DFT results

trisilicon tetranitride (P6_3/m, no. 176), (10-10) cleavage with H occupying interstitial sites on the fracture plane, beta-Si3N4 lattice, H sheet density of 9.06 per nm², i.e. 2 per 2D primitive cell, cell with no net charge, parted where the atomic layers are 1.24 Å apart, both halves ending in Si by PBEsol on rescaled r²SCAN geometries (remark: not checked against measurements; may be of another magnetic state; the guest affects this cut only indirectly) → change in rigid work of separation per H atom relative to the pure crystal 0.01 eV, critical stress σc for rigid cleavage, estimated at the r²SCAN peak-stress opening 53.8 GPa, peak traction change Δσ_max/σ_max,0 relative to the pure crystal (estimated at the r²SCAN peak opening) 0.0 %